Simulation summary

According to HSE06 at r²SCAN's lattice, the point defect Al_La in hexagonal La₂O₃ (space group P3̄m1) (charge 0, C3 but nearly C3v symmetry) has an average Al–O bond length over 4 bonds to the defect Al of 1.799 Å.